Relaxed structures from a DFT study of S at the coincidence interface of Ir(111) with N-terminated wurtzite AlN(000-1)

They can include metastable forms and reference structures, such as a clean host or a free molecule. Learned potentials proposed many of the starting structures, and made any amorphous part.

A periodic cell (Al36Ir69N36S), relaxed in r2SCAN with the first 30 atoms held:
142
Lattice="8.1561 4.7089 0 -8.1561 4.7089 0 0 0 23.4527" pbc="T T T"
N -0.908 1.564 20.079
N -3.626 3.134 20.088
N 1.811 3.134 20.088
N -3.626 6.273 20.079
N 1.811 6.273 20.079
N -0.908 7.843 20.088
N -6.345 4.703 20.174
N -0.908 4.703 20.174
N 4.53 4.703 20.174
Al -2.703 1.592 20.73
Al 2.735 1.592 20.73
Al 0.014 3.104 20.73
Al -2.753 4.704 20.73
Al 2.684 4.704 20.73
Al 8.121 4.704 20.73
Al 0.016 6.301 20.73
Al -2.704 7.813 20.73
Al 2.733 7.813 20.73
Ir -2.273 2.333 23.183
Ir 3.165 2.333 23.183
Ir 0.44 2.362 23.183
Ir -6.345 4.703 23.171
Ir -3.609 4.707 23.183
Ir -0.908 4.703 23.171
Ir 1.828 4.707 23.183
Ir 4.53 4.703 23.171
Ir 7.265 4.707 23.183
Ir 0.446 7.042 23.183
Ir -2.278 7.071 23.183
Ir 3.159 7.071 23.183
Ir 1.826 1.545 1.921
Ir -0.91 1.554 1.93
Ir -4.993 3.897 1.92
Ir -2.267 3.92 1.922
Ir 0.439 3.899 1.919
Ir 3.173 3.917 1.919
Ir 5.88 3.901 1.92
Ir -3.622 6.262 1.932
Ir -0.896 6.255 1.919
Ir 1.812 6.256 1.931
Ir 4.54 6.257 1.918
Ir 0.451 8.63 1.918
Ir 0.466 0.77 4.123
Ir -3.612 3.114 4.121
Ir -0.915 3.119 4.142
Ir 1.814 3.113 4.103
Ir 4.527 3.122 4.131
Ir 0.462 5.449 4.141
Ir -4.969 5.453 4.126
Ir -2.249 5.478 4.145
Ir 3.189 5.478 4.134
Ir 5.897 5.458 4.134
Ir -0.907 7.815 4.115
Ir 1.805 7.822 4.115
Ir 0.451 2.32 6.333
Ir 3.2 2.311 6.314
Ir -6.333 4.665 6.302
Ir -0.902 4.671 6.346
Ir 1.825 4.654 6.335
Ir 7.273 4.683 6.321
Ir -2.255 7.033 6.35
Ir 0.47 7.019 6.319
Ir 3.171 7.019 6.324
Ir -2.269 2.317 6.354
Ir -3.616 4.671 6.364
Ir 4.544 4.676 6.35
Ir 1.803 1.554 8.465
Ir -4.948 3.84 8.495
Ir 3.178 3.839 8.545
Ir 5.95 3.904 8.529
Ir 0.431 8.527 8.488
Ir -0.919 1.55 8.61
Ir -2.269 3.853 8.606
Ir 0.447 3.893 8.557
Ir -3.583 6.24 8.594
Ir -0.923 6.234 8.559
Ir 1.801 6.185 8.574
Ir 4.468 6.23 8.563
S -6.327 5.092 10.363
Ir -2.3 5.339 10.73
Ir 0.307 5.677 10.737
Ir 2.064 7.642 10.738
Ir 3.011 2.166 10.755
Ir -0.654 3.132 10.754
Ir 7.847 4.819 10.817
Ir 3.036 5.131 10.755
Ir 5.601 5.958 10.809
Ir 5.188 3.313 10.861
N -0.071 3.166 12.75
N -2.73 4.828 12.706
N -2.747 1.637 12.822
N 2.718 1.689 12.79
N -5.491 3.213 12.757
N 2.734 4.798 12.801
N 0.023 6.262 12.764
N -0.022 0.043 12.867
N 5.464 3.223 12.886
Al -3.655 3.233 13.216
Al -0.935 1.61 13.347
Al 1.769 3.236 13.252
Al -0.934 4.746 13.303
Al -6.348 4.797 13.307
Al 4.524 4.776 13.343
Al 1.815 6.34 13.328
Al -3.632 6.361 13.315
Al -0.875 7.852 13.297
N -3.64 3.198 15.145
N -0.922 1.609 15.229
N 1.783 3.198 15.171
N -0.926 4.742 15.194
N -6.346 4.768 15.191
N 4.52 4.754 15.227
N -3.636 6.321 15.209
N 1.805 6.325 15.218
N -0.898 7.864 15.204
Al -0.003 0.028 15.76
Al -2.743 1.621 15.762
Al 2.702 1.627 15.757
Al -5.444 3.194 15.755
Al -0.017 3.183 15.772
Al 5.437 3.181 15.764
Al -2.732 4.748 15.762
Al 2.709 4.748 15.769
Al -0.009 6.298 15.776
N 2.705 1.591 17.649
N -5.444 3.172 17.648
N 0.004 0.016 17.652
N -2.735 1.592 17.653
N -0.01 3.168 17.659
N 5.432 3.167 17.656
N -2.719 4.726 17.652
N 2.718 4.726 17.658
N -0.011 6.285 17.662
Al -0.914 1.586 18.201
Al -3.633 3.16 18.216
Al 1.805 3.159 18.216
Al -6.349 4.731 18.241
Al -0.915 4.724 18.247
Al 4.526 4.728 18.239
Al -3.632 6.299 18.202
Al 1.809 6.298 18.204
Al -0.91 7.863 18.211

A slab (Al36Ir69N36S, net moment 1.8 μB), relaxed in r2SCAN with the first 30 atoms held:
142
Lattice="8.1561 4.7089 0 -8.1561 4.7089 0 0 0 34.36" pbc="T T F"
N -0.908 1.564 13.789
N -3.626 3.134 13.798
N 1.811 3.134 13.798
N -3.626 6.273 13.789
N 1.811 6.273 13.789
N -0.908 7.843 13.798
N -6.345 4.703 13.885
N -0.908 4.703 13.885
N 4.53 4.703 13.885
Al -2.703 1.592 14.441
Al 2.735 1.592 14.441
Al 0.014 3.104 14.441
Al -2.753 4.704 14.441
Al 2.684 4.704 14.441
Al 8.121 4.704 14.441
Al 0.016 6.301 14.441
Al -2.704 7.813 14.441
Al 2.733 7.813 14.441
Ir -2.273 2.333 16.893
Ir 3.165 2.333 16.893
Ir 0.44 2.362 16.893
Ir -6.345 4.703 16.882
Ir -3.609 4.707 16.893
Ir -0.908 4.703 16.882
Ir 1.828 4.707 16.893
Ir 4.53 4.703 16.882
Ir 7.265 4.707 16.893
Ir 0.446 7.042 16.893
Ir -2.278 7.071 16.893
Ir 3.159 7.071 16.893
S 0.918 1.59 5.513
N 0.18 0.31 6.331
N 2.426 1.597 6.36
N 0.173 2.897 6.365
N 5.424 3.153 6.481
N -2.726 4.693 6.512
N 0.026 6.271 6.483
N -2.711 1.579 6.609
N -5.427 3.144 6.606
N 2.738 4.736 6.686
Al -0.932 4.77 6.832
Al -3.554 6.285 6.836
Al -0.961 7.747 6.84
Al -3.625 3.133 6.929
Al 4.602 4.713 6.942
Al 1.787 6.338 6.95
Al -1.012 1.584 7.124
Al -6.272 4.619 7.114
Al 1.858 3.212 7.172
N -0.88 4.655 8.802
N -3.68 6.272 8.812
N -0.881 7.887 8.807
N -3.625 3.135 8.931
N 4.512 4.705 8.911
N 1.823 6.259 8.925
N -0.894 1.565 8.975
N 1.814 3.138 8.999
N -6.35 4.715 8.961
Al -0.004 6.266 9.349
Al -2.724 7.843 9.347
Al -2.716 4.702 9.351
Al 5.411 6.275 9.436
Al 2.732 7.83 9.437
Al -0.014 3.147 9.503
Al 2.737 4.728 9.493
Al -5.427 6.263 9.502
Al 0 9.403 9.491
N -2.705 4.714 11.313
N -0.016 6.266 11.309
N -2.718 7.841 11.308
N -0.009 3.148 11.388
N 2.728 4.705 11.389
N -5.436 6.265 11.387
N 5.429 6.263 11.362
N 2.713 7.848 11.363
N 0.004 9.405 11.382
Al -0.917 1.562 11.901
Al -3.622 3.141 11.88
Al 1.814 3.138 11.913
Al -6.342 4.694 11.937
Al -0.916 4.718 11.92
Al 4.54 4.696 11.918
Al -3.61 6.273 11.889
Al 1.801 6.278 11.886
Al -0.915 7.83 11.891
Ir -0.91 1.563 19.11
Ir 1.82 1.558 19.092
Ir -4.997 3.912 19.091
Ir -2.269 3.93 19.093
Ir 0.44 3.912 19.091
Ir 3.168 3.93 19.093
Ir 5.877 3.912 19.091
Ir -3.628 6.272 19.11
Ir -0.898 6.267 19.093
Ir 1.809 6.272 19.11
Ir 4.539 6.267 19.093
Ir 0.45 8.639 19.093
Ir 0.455 0.785 21.32
Ir -3.627 3.134 21.294
Ir -0.915 3.139 21.311
Ir 1.81 3.134 21.294
Ir 4.522 3.139 21.311
Ir -4.988 5.48 21.31
Ir -2.264 5.494 21.32
Ir 0.45 5.479 21.31
Ir 3.174 5.494 21.32
Ir 5.887 5.479 21.31
Ir -0.909 7.843 21.294
Ir 1.803 7.848 21.311
Ir -2.268 2.353 23.531
Ir 0.455 2.353 23.541
Ir 3.169 2.353 23.531
Ir -6.343 4.703 23.516
Ir -3.63 4.701 23.541
Ir -0.906 4.703 23.516
Ir 1.808 4.702 23.541
Ir 4.532 4.703 23.516
Ir 7.245 4.701 23.541
Ir -2.264 7.062 23.541
Ir 0.451 7.062 23.531
Ir 3.174 7.062 23.541
Ir -0.896 1.562 25.747
Ir -2.29 3.899 25.748
Ir 3.147 3.899 25.748
Ir -3.615 6.271 25.747
Ir 1.823 6.271 25.747
Ir 0.429 8.608 25.748
Ir 1.819 1.592 25.752
Ir -4.964 3.908 25.774
Ir 0.473 3.908 25.774
Ir 5.911 3.908 25.774
Ir -0.9 6.301 25.752
Ir 4.538 6.301 25.752
Ir 0.526 0.726 27.828
Ir -2.193 5.435 27.828
Ir 3.244 5.435 27.828
Ir -1 3.127 27.857
Ir 4.437 3.127 27.857
Ir -5.006 5.584 27.863
Ir 0.431 5.584 27.863
Ir 5.869 5.584 27.863
Ir 1.718 7.836 27.857

A slab (Al36Ir69N36S, net moment 5.9 μB), relaxed in r2SCAN with the first 30 atoms held:
142
Lattice="8.1561 4.7089 0 -8.1561 4.7089 0 0 0 34.36" pbc="T T F"
N -0.908 1.564 13.789
N -3.626 3.134 13.798
N 1.811 3.134 13.798
N -3.626 6.273 13.789
N 1.811 6.273 13.789
N -0.908 7.843 13.798
N -6.345 4.703 13.885
N -0.908 4.703 13.885
N 4.53 4.703 13.885
Al -2.703 1.592 14.441
Al 2.735 1.592 14.441
Al 0.014 3.104 14.441
Al -2.753 4.704 14.441
Al 2.684 4.704 14.441
Al 8.121 4.704 14.441
Al 0.016 6.301 14.441
Al -2.704 7.813 14.441
Al 2.733 7.813 14.441
Ir -2.273 2.333 16.893
Ir 3.165 2.333 16.893
Ir 0.44 2.362 16.893
Ir -6.345 4.703 16.882
Ir -3.609 4.707 16.893
Ir -0.908 4.703 16.882
Ir 1.828 4.707 16.893
Ir 4.53 4.703 16.882
Ir 7.265 4.707 16.893
Ir 0.446 7.042 16.893
Ir -2.278 7.071 16.893
Ir 3.159 7.071 16.893
N -2.717 1.568 6.5
N -5.436 6.277 6.499
N 0.001 6.277 6.5
N 0.001 3.136 6.635
N -2.719 4.706 6.635
N 2.718 4.706 6.635
N -2.718 7.845 6.635
N 2.719 7.845 6.635
N 0 9.415 6.635
Al -0.979 1.567 6.965
Al -3.588 3.073 6.965
Al 1.849 3.073 6.965
Al -6.307 4.769 6.956
Al -0.869 4.769 6.956
Al 4.568 4.769 6.956
Al -3.697 6.276 6.965
Al 1.74 6.276 6.965
Al -0.869 7.782 6.965
N -0.892 1.565 8.91
N -3.634 3.148 8.908
N 1.804 3.148 8.908
N -6.352 4.691 8.896
N -0.915 4.691 8.896
N 4.522 4.691 8.896
N -3.61 6.274 8.909
N 1.827 6.274 8.91
N -0.915 7.857 8.908
Al -5.441 6.27 9.41
Al -0.004 6.27 9.41
Al 5.434 6.27 9.41
Al -0.003 3.139 9.451
Al 5.435 3.139 9.451
Al -2.715 4.704 9.451
Al 2.722 4.704 9.451
Al 2.716 7.848 9.451
Al 0.004 9.413 9.451
N -5.444 6.266 11.341
N -0.006 6.266 11.341
N 5.431 6.266 11.34
N -5.442 3.142 11.362
N -0.005 3.142 11.362
N 5.432 3.142 11.362
N -2.711 4.703 11.362
N 2.726 4.703 11.362
N 0.008 9.412 11.362
Al -0.91 1.565 11.893
Al -3.625 3.132 11.898
Al 1.812 3.132 11.898
Al -6.343 4.706 11.927
Al -0.906 4.706 11.927
Al 4.531 4.706 11.927
Al -3.628 6.274 11.893
Al 1.809 6.274 11.893
Al -0.906 7.841 11.898
Ir -0.908 1.564 19.108
Ir 1.821 1.558 19.093
Ir -4.996 3.911 19.089
Ir -2.27 3.93 19.094
Ir 0.441 3.913 19.092
Ir 3.168 3.93 19.091
Ir 5.877 3.911 19.092
Ir -3.628 6.273 19.11
Ir -0.899 6.267 19.091
Ir 1.809 6.272 19.11
Ir 4.538 6.267 19.093
Ir 0.45 8.638 19.093
Ir 0.454 0.786 21.32
Ir -3.622 3.131 21.294
Ir -0.913 3.135 21.315
Ir 1.808 3.132 21.29
Ir 4.522 3.14 21.313
Ir -4.986 5.478 21.311
Ir -2.262 5.49 21.317
Ir 0.448 5.481 21.311
Ir 3.179 5.496 21.318
Ir 5.892 5.48 21.312
Ir -0.908 7.847 21.29
Ir 1.805 7.85 21.312
Ir -2.271 2.354 23.543
Ir 0.464 2.355 23.542
Ir 3.172 2.352 23.529
Ir -6.342 4.704 23.517
Ir -3.627 4.705 23.537
Ir -0.906 4.703 23.517
Ir 1.808 4.706 23.533
Ir 4.532 4.704 23.517
Ir 7.248 4.695 23.544
Ir -2.268 7.06 23.535
Ir 0.452 7.061 23.531
Ir 3.172 7.059 23.538
Ir 3.144 3.911 25.735
Ir -3.617 6.274 25.741
Ir -0.911 6.3 25.743
Ir 1.816 6.273 25.743
Ir -0.899 1.563 25.758
Ir 1.809 1.584 25.753
Ir -4.971 3.913 25.767
Ir -2.284 3.89 25.757
Ir 0.47 3.896 25.761
Ir 5.922 3.919 25.765
Ir 4.55 6.306 25.762
Ir 0.434 8.623 25.752
Ir 4.437 3.145 27.835
Ir -2.263 5.43 27.826
Ir 3.206 5.484 27.821
Ir 0.425 5.57 27.843
Ir 0.64 0.677 27.917
Ir -0.9 3.253 27.902
Ir 5.804 5.435 27.903
Ir -4.946 5.62 27.879
Ir 1.713 7.774 27.871
S -0.845 1.542 29.409

A slab (Al36Ir69N36S, net moment 5.9 μB), relaxed in r2SCAN with the first 30 atoms held:
142
Lattice="8.1561 4.7089 0 -8.1561 4.7089 0 0 0 34.36" pbc="T T F"
N -0.908 1.564 13.789
N -3.626 3.134 13.798
N 1.811 3.134 13.798
N -3.626 6.273 13.789
N 1.811 6.273 13.789
N -0.908 7.843 13.798
N -6.345 4.703 13.885
N -0.908 4.703 13.885
N 4.53 4.703 13.885
Al -2.703 1.592 14.441
Al 2.735 1.592 14.441
Al 0.014 3.104 14.441
Al -2.753 4.704 14.441
Al 2.684 4.704 14.441
Al 8.121 4.704 14.441
Al 0.016 6.301 14.441
Al -2.704 7.813 14.441
Al 2.733 7.813 14.441
Ir -2.273 2.333 16.893
Ir 3.165 2.333 16.893
Ir 0.44 2.362 16.893
Ir -6.345 4.703 16.882
Ir -3.609 4.707 16.893
Ir -0.908 4.703 16.882
Ir 1.828 4.707 16.893
Ir 4.53 4.703 16.882
Ir 7.265 4.707 16.893
Ir 0.446 7.042 16.893
Ir -2.278 7.071 16.893
Ir 3.159 7.071 16.893
N -2.717 1.57 6.5
N -5.436 6.278 6.5
N 0.001 6.279 6.5
N 0.001 3.137 6.635
N -2.719 4.708 6.635
N 2.718 4.708 6.635
N 8.156 4.708 6.635
N -2.718 7.846 6.635
N 2.72 7.846 6.636
Al -0.978 1.568 6.966
Al -3.588 3.075 6.965
Al 1.85 3.075 6.965
Al -6.307 4.771 6.957
Al -0.87 4.771 6.957
Al 4.568 4.771 6.957
Al -3.697 6.277 6.966
Al 1.74 6.277 6.966
Al -0.869 7.784 6.965
N -0.892 1.566 8.91
N -3.634 3.149 8.908
N 1.804 3.149 8.908
N -6.352 4.691 8.896
N -0.915 4.691 8.896
N 4.522 4.691 8.896
N -3.61 6.275 8.91
N 1.827 6.275 8.91
N -0.915 7.857 8.908
Al -5.441 6.271 9.41
Al -0.003 6.271 9.41
Al 5.434 6.271 9.41
Al -0.003 3.139 9.451
Al 5.435 3.139 9.451
Al -2.715 4.704 9.451
Al 2.722 4.704 9.451
Al 2.716 7.848 9.451
Al 0.003 9.413 9.451
N -5.443 6.267 11.341
N -0.006 6.267 11.341
N 5.431 6.267 11.341
N -5.442 3.143 11.362
N -0.005 3.143 11.362
N 5.432 3.143 11.362
N -8.148 4.704 11.362
N -2.711 4.704 11.362
N 2.727 4.704 11.362
Al -0.91 1.565 11.893
Al -3.625 3.133 11.898
Al 1.813 3.133 11.898
Al -6.344 4.706 11.926
Al -0.906 4.706 11.928
Al 4.531 4.706 11.926
Al -3.628 6.274 11.893
Al 1.809 6.274 11.893
Al -0.906 7.841 11.898
Ir -0.906 1.562 19.104
Ir 1.819 1.554 19.097
Ir -4.998 3.908 19.089
Ir -2.27 3.927 19.09
Ir 0.436 3.91 19.097
Ir 3.169 3.929 19.093
Ir 5.88 3.913 19.094
Ir -3.63 6.272 19.109
Ir -0.9 6.267 19.091
Ir 1.808 6.269 19.107
Ir 4.537 6.262 19.093
Ir 0.449 8.637 19.094
Ir 0.456 0.784 21.32
Ir -3.629 3.13 21.293
Ir -0.919 3.138 21.321
Ir 1.811 3.13 21.283
Ir 4.526 3.136 21.319
Ir -4.978 5.469 21.325
Ir -2.26 5.487 21.295
Ir 0.446 5.479 21.317
Ir 3.17 5.486 21.325
Ir 5.891 5.487 21.304
Ir -0.91 7.845 21.304
Ir 1.805 7.839 21.303
Ir -2.265 2.35 23.544
Ir 0.447 2.348 23.544
Ir 3.152 2.362 23.512
Ir -6.349 4.702 23.526
Ir -3.633 4.702 23.535
Ir -0.907 4.699 23.536
Ir 1.808 4.712 23.532
Ir 4.534 4.702 23.526
Ir 7.243 4.698 23.529
Ir -2.264 7.047 23.541
Ir 0.463 7.06 23.541
Ir 3.188 7.068 23.528
Ir 1.79 1.561 25.716
Ir 3.176 3.935 25.68
Ir 5.919 3.89 25.729
Ir -3.626 6.242 25.714
Ir -0.898 6.267 25.747
Ir 1.825 6.29 25.74
Ir 0.421 8.606 25.747
Ir -0.934 1.587 25.77
Ir -4.95 3.903 25.776
Ir -2.268 3.921 25.763
Ir 0.411 3.91 25.765
Ir 4.549 6.311 25.809
Ir 5.955 5.291 27.827
Ir 1.803 7.865 27.839
Ir 0.417 0.768 27.856
Ir 1.887 3.097 27.874
Ir 4.494 3.123 27.861
Ir 3.145 5.419 27.866
Ir -5.035 5.494 27.87
Ir -2.255 5.656 27.917
Ir 0.491 5.468 27.962
S -0.94 5.261 29.621

A slab (Al36Ir69N36, net moment 5.9 μB), relaxed in r2SCAN with the first 30 atoms held:
141
Lattice="8.1561 4.7089 0 -8.1561 4.7089 0 0 0 34.36" pbc="T T F"
N -0.908 1.564 13.789
N -3.626 3.134 13.798
N 1.811 3.134 13.798
N -3.626 6.273 13.789
N 1.811 6.273 13.789
N -0.908 7.843 13.798
N -6.345 4.703 13.885
N -0.908 4.703 13.885
N 4.53 4.703 13.885
Al -2.703 1.592 14.441
Al 2.735 1.592 14.441
Al 0.014 3.104 14.441
Al -2.753 4.704 14.441
Al 2.684 4.704 14.441
Al 8.121 4.704 14.441
Al 0.016 6.301 14.441
Al -2.704 7.813 14.441
Al 2.733 7.813 14.441
Ir -2.273 2.333 16.893
Ir 3.165 2.333 16.893
Ir 0.44 2.362 16.893
Ir -6.345 4.703 16.882
Ir -3.609 4.707 16.893
Ir -0.908 4.703 16.882
Ir 1.828 4.707 16.893
Ir 4.53 4.703 16.882
Ir 7.265 4.707 16.893
Ir 0.446 7.042 16.893
Ir -2.278 7.071 16.893
Ir 3.159 7.071 16.893
N -2.717 1.569 6.5
N -5.436 6.278 6.5
N 0.001 6.278 6.5
N 0.001 3.136 6.635
N -2.719 4.707 6.634
N 2.718 4.707 6.634
N -2.718 7.845 6.635
N 2.72 7.845 6.635
N 0 9.416 6.634
Al -0.979 1.567 6.965
Al -3.587 3.074 6.965
Al 1.85 3.074 6.965
Al -6.307 4.77 6.956
Al -0.869 4.77 6.956
Al 4.568 4.77 6.956
Al -3.697 6.276 6.965
Al 1.74 6.276 6.965
Al -0.869 7.783 6.965
N -0.891 1.565 8.91
N -3.633 3.149 8.908
N 1.804 3.149 8.908
N -6.352 4.691 8.896
N -0.915 4.691 8.896
N 4.522 4.691 8.896
N -3.61 6.274 8.91
N 1.827 6.274 8.91
N -0.915 7.857 8.908
Al -5.441 6.271 9.41
Al -0.003 6.271 9.41
Al 5.434 6.271 9.41
Al -0.003 3.139 9.45
Al 5.435 3.139 9.45
Al -2.715 4.704 9.451
Al 2.722 4.704 9.451
Al 2.716 7.848 9.45
Al 0.004 9.413 9.451
N -5.443 6.267 11.341
N -0.006 6.267 11.34
N 5.431 6.267 11.34
N -5.442 3.143 11.362
N -0.005 3.143 11.362
N 5.432 3.143 11.361
N -8.148 4.704 11.362
N -2.711 4.703 11.362
N 2.727 4.704 11.362
Al -0.91 1.565 11.893
Al -3.625 3.132 11.898
Al 1.813 3.132 11.898
Al -6.343 4.706 11.926
Al -0.906 4.706 11.927
Al 4.531 4.706 11.926
Al -3.628 6.274 11.893
Al 1.809 6.274 11.893
Al -0.906 7.841 11.898
Ir -0.906 1.563 19.104
Ir 1.82 1.554 19.098
Ir -4.997 3.909 19.09
Ir -2.27 3.929 19.086
Ir 0.436 3.911 19.094
Ir 3.168 3.931 19.096
Ir 5.877 3.912 19.092
Ir -3.63 6.273 19.11
Ir -0.9 6.268 19.093
Ir 1.808 6.269 19.107
Ir 4.537 6.264 19.094
Ir 0.45 8.637 19.092
Ir 0.456 0.783 21.318
Ir -3.628 3.131 21.294
Ir -0.919 3.135 21.321
Ir 1.81 3.13 21.286
Ir 4.521 3.137 21.317
Ir -4.979 5.472 21.329
Ir -2.264 5.486 21.294
Ir 0.449 5.477 21.316
Ir 3.171 5.488 21.326
Ir 5.89 5.487 21.302
Ir -0.91 7.848 21.299
Ir 1.81 7.842 21.3
Ir -2.267 2.35 23.546
Ir 0.449 2.348 23.545
Ir 3.167 2.353 23.54
Ir -6.348 4.701 23.526
Ir -3.63 4.698 23.54
Ir -0.906 4.698 23.524
Ir 1.809 4.706 23.534
Ir 4.533 4.7 23.528
Ir 7.242 4.698 23.524
Ir -2.264 7.047 23.527
Ir 0.464 7.059 23.526
Ir 3.179 7.062 23.548
Ir 1.785 1.561 25.72
Ir 3.178 3.944 25.696
Ir 5.915 3.895 25.724
Ir -3.618 6.243 25.734
Ir -0.897 6.284 25.718
Ir 1.835 6.297 25.742
Ir 0.423 8.607 25.735
Ir -0.933 1.589 25.769
Ir -4.946 3.919 25.791
Ir -2.266 3.913 25.77
Ir 0.408 3.905 25.757
Ir 4.553 6.315 25.812
Ir 5.947 5.288 27.831
Ir -2.14 5.664 27.843
Ir 1.754 7.857 27.843
Ir 0.413 0.758 27.855
Ir 1.862 3.132 27.871
Ir 4.504 3.113 27.876
Ir 3.124 5.439 27.879
Ir -5.039 5.518 27.877
Ir 0.404 5.501 27.86

A slab (Al36Ir69N36S, net moment 1.8 μB), relaxed in r2SCAN with the first 30 atoms held:
142
Lattice="8.1561 4.7089 0 -8.1561 4.7089 0 0 0 34.36" pbc="T T F"
N -0.908 1.564 13.789
N -3.626 3.134 13.798
N 1.811 3.134 13.798
N -3.626 6.273 13.789
N 1.811 6.273 13.789
N -0.908 7.843 13.798
N -6.345 4.703 13.885
N -0.908 4.703 13.885
N 4.53 4.703 13.885
Al -2.703 1.592 14.441
Al 2.735 1.592 14.441
Al 0.014 3.104 14.441
Al -2.753 4.704 14.441
Al 2.684 4.704 14.441
Al 8.121 4.704 14.441
Al 0.016 6.301 14.441
Al -2.704 7.813 14.441
Al 2.733 7.813 14.441
Ir -2.273 2.333 16.893
Ir 3.165 2.333 16.893
Ir 0.44 2.362 16.893
Ir -6.345 4.703 16.882
Ir -3.609 4.707 16.893
Ir -0.908 4.703 16.882
Ir 1.828 4.707 16.893
Ir 4.53 4.703 16.882
Ir 7.265 4.707 16.893
Ir 0.446 7.042 16.893
Ir -2.278 7.071 16.893
Ir 3.159 7.071 16.893
S 0.257 4.716 5.255
N 0.065 3.419 6.35
N 0.055 6.037 6.372
N -2.707 1.599 6.533
N 2.748 4.714 6.547
N 0.002 9.412 6.463
N 2.688 1.588 6.601
N -2.761 4.713 6.586
N -2.705 7.82 6.598
N 2.69 7.844 6.653
Al -0.92 1.523 6.84
Al -6.397 4.752 6.931
Al 4.547 4.759 6.915
Al -0.851 7.864 6.853
Al -3.592 3.147 6.958
Al 1.895 3.174 7.005
Al -3.67 6.225 6.976
Al 1.871 6.215 7.035
Al -1.099 4.711 7.198
N -0.874 1.614 8.819
N -0.894 7.791 8.811
N -3.652 3.127 8.927
N 1.792 3.145 8.921
N -6.336 4.693 8.891
N 4.553 4.693 8.878
N -3.636 6.292 8.933
N 1.796 6.276 8.929
N -0.919 4.703 9.012
Al -0.002 9.414 9.345
Al -2.702 1.569 9.381
Al 2.703 1.564 9.424
Al 2.741 4.699 9.432
Al -2.709 7.84 9.425
Al 0.005 3.131 9.491
Al -2.766 4.704 9.464
Al -0.001 6.274 9.495
Al 2.709 7.851 9.46
N 5.442 6.266 11.329
N -2.711 7.851 11.347
N -0.005 9.41 11.304
N -0.005 3.136 11.384
N -2.726 4.703 11.375
N 2.733 4.704 11.353
N -5.451 6.267 11.354
N -0.007 6.273 11.383
N 2.707 7.85 11.371
Al -0.909 1.555 11.89
Al -3.628 3.126 11.893
Al 1.817 3.134 11.901
Al -6.357 4.706 11.91
Al -0.919 4.702 11.93
Al 4.541 4.708 11.911
Al -3.633 6.278 11.889
Al 1.817 6.272 11.901
Al -0.907 7.854 11.903
Ir -0.909 1.563 19.11
Ir 1.82 1.558 19.092
Ir -4.997 3.912 19.091
Ir -2.269 3.93 19.093
Ir 0.44 3.912 19.091
Ir 3.168 3.93 19.093
Ir 5.877 3.912 19.091
Ir -3.628 6.272 19.11
Ir -0.898 6.267 19.093
Ir 1.809 6.272 19.11
Ir 4.539 6.267 19.093
Ir 0.45 8.639 19.093
Ir 0.455 0.785 21.32
Ir -3.627 3.134 21.294
Ir -0.915 3.139 21.311
Ir 1.81 3.134 21.294
Ir 4.522 3.139 21.311
Ir -4.988 5.479 21.31
Ir -2.264 5.494 21.32
Ir 0.45 5.48 21.31
Ir 3.174 5.494 21.32
Ir 5.887 5.479 21.31
Ir -0.909 7.843 21.294
Ir 1.804 7.848 21.311
Ir -2.268 2.353 23.531
Ir 0.455 2.353 23.541
Ir 3.169 2.353 23.531
Ir -6.343 4.703 23.516
Ir -3.63 4.701 23.541
Ir -0.905 4.703 23.516
Ir 1.808 4.701 23.541
Ir 4.532 4.703 23.516
Ir 7.245 4.701 23.541
Ir -2.264 7.062 23.541
Ir 0.451 7.061 23.531
Ir 3.174 7.062 23.541
Ir -0.896 1.562 25.747
Ir -2.29 3.899 25.749
Ir 3.148 3.899 25.748
Ir -3.615 6.271 25.747
Ir 1.823 6.271 25.747
Ir 0.429 8.608 25.748
Ir 1.819 1.592 25.752
Ir -4.964 3.908 25.774
Ir 0.474 3.908 25.774
Ir 5.911 3.908 25.774
Ir -0.899 6.301 25.752
Ir 4.538 6.301 25.752
Ir 0.526 0.726 27.828
Ir -2.192 5.436 27.828
Ir 3.245 5.435 27.828
Ir -1 3.127 27.858
Ir 4.437 3.126 27.858
Ir -5.007 5.584 27.863
Ir 0.431 5.584 27.863
Ir 5.869 5.584 27.863
Ir 1.719 7.836 27.858
